Cu3AlNi2O6 [C2/m]
functional: PBEsol+U
remark: doubtful: it includes the strain energy of another functional's geometry
energy of mixing from CuNiO2 and CuAlO2 in the R-3m structure: -9.658 meV/atom